Simulation summary

Crystal, Symmetry, Case, Method, Remark, Surface energy [J/m²]
mercuric sulfate(100) slab, "Pmn21, no. 31", 13.1 Å slab, DFT-PBE, doubtful: it includes the strain energy of another functional's geometry, 0.23
TiSiC2(11-20) slab, "P3m1, no. 156", 8.1 Å slab, PW91, doubtful: it includes the strain energy of another functional's geometry, 1.86